compound, symmetry, system, method, result, measured
L10 FeNi, P4/mmm, "(110) slab, 3.5 Å thin film", PBEsol, work function 4.72 eV, -
cubic BiNa3, -, -, r2SCAN, lattice constant a 7.606 Å; density 4.196 g/cm³; mean distance to the nearest neighbour 3.293 Å; shortest distance between two atoms 3.293 Å, BiNa3 (P63/mmc): density = 3.7 g/cm³